## Cu2SeBr in R3m, no. 160, S_Br, substitution level 1/7
GGA-PBEsol results
a: 3.842 Å
lattice parameter c: 19.28 Å
avg. dopant–NN distance (4 neighbors): 2.189 Å
lattice volume change on a per-atom basis: -1.903 %

## WMoO4 in Cmmm, no. 65
r²SCAN results
a: 6.987 Å
b-axis lattice constant: 7.015 Å
lattice parameter c: 2.702 Å
ρ: 8.620 g/cm³
mean nearest-neighbor separation: 1.967 Å
avg. distance from O to its 3 NNs: 2.018 Å

## SnSiO4 in Cmmm, no. 65
GGA-PBE results
a: 6.328 Å
b-axis lattice constant: 6.506 Å
lattice parameter c: 2.979 Å
ρ: 5.708 g/cm³
mean nearest-neighbor separation: 1.854 Å
minimum interatomic distance: 1.775 Å

## SiGeN2O in P21, F substituting for O, 16.7% F
GGA-PBEsol results
a: 5.500 Å
b-axis lattice constant: 4.986 Å
lattice parameter c: 5.460 Å
avg. dopant–NN distance (2 neighbors): 2.042 Å
lattice volume change on a per-atom basis: 2.577 %

## SnGeO4 in Cmmm, no. 65
GGA-PBEsol results
a: 6.451 Å
b-axis lattice constant: 6.562 Å
lattice parameter c: 3.058 Å

## half-Heusler ScAuSn in F-43m
GGA-PBE results
a: 6.513 Å
ρ: 8.672 g/cm³
mean nearest-neighbor separation: 2.820 Å
avg. distance from Sc to its 4 NNs: 2.820 Å
measured: a = 6.422 Å (MgAgAs type, X-ray powder diffraction)

## BiSb3Te6 in Cm
GGA-PBE results
a: 15.57 Å
b-axis lattice constant: 4.308 Å
lattice parameter c: 10.55 Å

## Sc3In2AlN6 in P4mm
r²SCAN results
a: 3.196 Å
lattice parameter c: 13.47 Å

## LaBiO2I2, Sn_Bi in a sheet, substitution level 1/4
GGA-PBE results
a: 4.095 Å
separation of the outermost nuclei along the surface normal: 6.236 Å
avg. dopant–NN distance (4 neighbors): 2.290 Å
relative variation of the area per atom: -0.604 %

## Au2ZnSiO4 in P-3m1, no. 164
PBE+D3(BJ) results
a: 2.822 Å
lattice parameter c: 14.56 Å

## Cd2AsCl in R3m, no. 160, ε_biaxial = +2.4%, strain plane (0001) in the ordered-cell basis
GGA-PBEsol results
a: 4.509 Å
lattice parameter c: 19.98 Å

## Cd3SSeTe in P1, no. 1
GGA-PBE results
a: 4.416 Å
b-axis lattice constant: 7.664 Å
lattice parameter c: 11.72 Å

## scheelite-type hafnium germanate
GGA-PBEsol results
a: 4.843 Å
lattice parameter c: 10.44 Å
measured: a = 4.85, c = 10.5 Å (scheelite)

## rutile-type iridium(IV) oxide, Fe_Ir, substitution level 1/8
GGA-PBE results
a: 4.518 Å
lattice parameter c: 3.153 Å
avg. dopant–NN distance (6 neighbors): 1.936 Å
lattice volume change on a per-atom basis: -2.103 %

## TiTa in Cmmm, no. 65
GGA-PBEsol results
a: 3.225 Å
b-axis lattice constant: 4.576 Å
lattice parameter c: 4.608 Å
ρ: 11.18 g/cm³
mean nearest-neighbor separation: 2.799 Å
minimum interatomic distance: 2.799 Å

## Fe5Co2Pt2Ni in P4/mmm, no. 123
GGA-PBEsol results
a: 2.664 Å
lattice parameter c: 16.81 Å

## NiAlF5 in C2/m, no. 12
GGA-PBEsol results
a: 7.060 Å
b-axis lattice constant: 7.386 Å
lattice parameter c: 3.506 Å

## Pt2GeSi in Pmn21
GGA-PBEsol results
a: 3.626 Å
b-axis lattice constant: 5.708 Å
lattice parameter c: 6.003 Å
ρ: 13.12 g/cm³
mean nearest-neighbor separation: 2.458 Å
avg. distance from Pt to its 10 NNs: 2.703 Å

## CdHgSTe in Pmm2, no. 25, P_Te, 25% P doping
GGA-PBEsol results
a: 4.298 Å
b-axis lattice constant: 4.203 Å
lattice parameter c: 6.247 Å
avg. dopant–NN distance (4 neighbors): 2.489 Å
lattice volume change on a per-atom basis: -4.577 %

## Fe3Co2Pd in Cmmm, no. 65
GGA-PBE results
a: 4.023 Å
b-axis lattice constant: 11.95 Å
lattice parameter c: 3.105 Å
ρ: 8.713 g/cm³
mean nearest-neighbor separation: 2.481 Å
minimum interatomic distance: 2.460 Å

## C40 chromium disilicide
r²SCAN results
a: 4.367 Å
lattice parameter c: 6.315 Å
measured: a = 4.428, c = 6.363 Å (hexagonal)

## TiTa2Al9 in Fmmm, no. 69
GGA-PBEsol results
a: 5.408 Å
b-axis lattice constant: 8.529 Å
lattice parameter c: 16.21 Å
ρ: 5.796 g/cm³
mean nearest-neighbor separation: 2.694 Å
avg. distance from Ti to its 12 NNs: 2.804 Å

## 1T-titanium(IV) selenide, Bi_Se, substitution level 1/18
r2SCAN+D3(BJ) results
a: 3.534 Å
lattice parameter c: 6.109 Å
avg. dopant–NN distance (3 neighbors): 2.937 Å
lattice volume change on a per-atom basis: 1.005 %

## NbMoN2 in Pmm2, no. 25
r²SCAN results
a: 2.855 Å
b-axis lattice constant: 2.908 Å
lattice parameter c: 5.036 Å

## zinc blende SnGe
GGA-PBE results
a: 6.205 Å
ρ: 5.319 g/cm³
mean nearest-neighbor separation: 2.687 Å
avg. distance from Ge to its 4 NNs: 2.687 Å

## A15 trimolybdenum silicide in Pm-3n, no. 223, W_Mo, 4.17% W doping
GGA-PBEsol results
a: 4.866 Å
avg. dopant–NN distance (14 neighbors): 2.828 Å
lattice volume change on a per-atom basis: 0.219 %

## nonacobalt octasulfide in I4/mmm, no. 139, Zn_Co (7-fold site), substitution level 1/18
GGA-PBE results
a: 6.966 Å
lattice parameter c: 9.846 Å
avg. dopant–NN distance (7 neighbors): 2.430 Å
lattice volume change on a per-atom basis: 1.804 %

## TiTaSi4 in Amm2, no. 38, Ge_Si (site 4 of 4), 8.33% Ge doping
r²SCAN results
a: 3.583 Å
b-axis lattice constant: 3.545 Å
lattice parameter c: 13.81 Å
avg. dopant–NN distance (8 neighbors): 2.616 Å
lattice volume change on a per-atom basis: 1.146 %

## wurtzite CdTe in P63mc, under -3% of biaxial strain in the (0001) plane
GGA-PBE results
a: 4.535 Å
lattice parameter c: 7.838 Å
measured: unstrained CdTe (hexagonal, P63mc): a = 4.57, c = 7.47 Å

## WMo7N8 in Pmm2, no. 25
r²SCAN results
a: 2.844 Å
b-axis lattice constant: 11.41 Å
lattice parameter c: 4.934 Å

## Mg5CdO6 in C2/m, no. 12
GGA-PBE results
a: 10.21 Å
b-axis lattice constant: 3.065 Å
lattice parameter c: 8.744 Å
ρ: 4.420 g/cm³
mean nearest-neighbor separation: 2.110 Å
β (conventional cell): 115.0 °

## PbCdI4 in R-3m, no. 166
PBE+D3(BJ) results
a: 4.367 Å
lattice parameter c: 41.89 Å